Calculated properties

HSE06 ΔSCF on r2SCAN+rVV10 geometries gives an S atom (bonded to 2 H, and to Hf of the surface) of intact adsorbed H2S on amorphous HfO2 with 6.7 OH per nm² (coverage 0.84 per nm²) (remark: its lab check passed, but had no case like this; one small patch, and a learned potential made the glass) a S 2p3/2 core-level binding energy (CLBE, from the surface's pre-adsorption vacuum level, aligned to one measured peak) of 168.86 eV. r2SCAN ΔSCF on r2SCAN+rVV10 geometries gives an S atom (in HHfI2S; bonded to H and Hf; accepting an H bond from O) of the adsorbed product of the step O-HfI3* + H2S → O-HfI2(SH)* + HI (earlier: HfI4 binds at O-H and loses I as HI) on (101)-oriented α-cristobalite SiO2 with a single-silanol surface concentration of 4.9 × 10¹⁴ cm⁻² (areal coverage of 0.61 per square nanometer) (remark: its lab check passed, but had no case like this; the product may have lower forms) a S 2p3/2 core-level binding energy (CLBE, from the surface's pre-adsorption vacuum level, aligned to one measured peak) of 167.90 eV. r2SCAN ΔSCF on r2SCAN+rVV10 geometries predicts that an S atom (bonded to 3 O and C) of intact adsorbed MeSO3H on adsorbate-free Mo (110) facet (areal coverage of 0.89 per square nanometer) (remark: its lab check passed, but had no case like this; at best metastable, as a reacted form is lower) has a S 2p3/2 core-level binding energy (CLBE, Fermi-level reference, aligned to one measured peak) of 169.55 eV. PBEsol ΔSCF on r2SCAN+rVV10 geometries gives an S atom (in OS; bonded to O, and to 2 Ir of the surface) of reacted SOCl2 (split into OS (on Ir) and 2 × Cl (on Ir)) on adsorbate-free Ir (111) facet (areal coverage of 0.98 per square nanometer) (remark: other products may be lower) a S 2p3/2 core-level binding energy (CLBE, Fermi-level reference, aligned to one measured peak) of 163.46 eV.